Simulation summary

According to HSE06, S incorporated on the O sublattice adjacent to N incorporated on the O sublattice in α-quartz SiO₂ (spin-1/2 center with charge 0 and roughly C1 symmetry) has a summed spin population Σρ(N) of 0.76 electrons, a summed spin population Σρ(O) of 0.07 electrons, a summed spin population Σρ(S) of 0.15 electrons and a summed spin population Σρ(Si) of 0.02 electrons. According to RPBE//rev-vdW-DF2, the reaction Ru(CH2CHCH2)2(cod)* + O* → Ru(CH2CHCH2)(CH2CCH2)(cod)* + OH* on Ru(0001) precovered with 7.5 O per nm² (1.59 nm² cell, cod: 1,5-cyclooctadiene) has an activation energy relative to the separately adsorbed reactants of 1.65 eV.